Calculated properties

crystal; system; method; remark; ²⁹Si isotropic hyperfine coupling constant [MHz]; anisotropic ²⁹Si hyperfine constant b (A∥ = a + 2b) [MHz]
4H-silicon carbide; N substituting for C adjacent to Be substituting for Si (NC–BeSi), 4H polytype, charge 0, spin 1/2, on the hexagonal site of C and the hexagonal site of Si, about Cs symmetry, nucleus: Si with 4 C at 1.86 to 1.91 Å, 1.86 Å from the atom with the most spin, mean of 2 alike; DD-PBE0 on HSE06 geometries; the isotropic part lacks core polarization; 22.3; -1.21